First-principles data

Task: estimate the rVV10 result for ordered GaTe0.5S0.5 [P6_3mc, #186].
Answer: bulk modulus 30 GPa

Task: estimate the HSE result for SrPd2P2 [P4/mmm, #123].
Answer: bulk modulus 101 GPa